Calculated properties

Compound  Case  Functional  Remark  ΔE<sub>B</sub>(Hf 4f7/2) relative to the substrate line [eV]
am-HfO<sub>2</sub> with a surface OH concentration of 6.7 per nm²  surface Hf atom (bonded to 6 O, and to F of the adsorbate; 3.2 Å below the adsorbate-free surface's top heavy atom; one of 2 alike) beside intact adsorbed HfF4, adsorbate coverage of 0.84 per nm²  PBEsol ΔSCF on r²SCAN+rVV10 geometries  its lab check passed, but had no case like this; one small patch, and a learned potential made the glass; less sure for a transition metal in a compound  0.43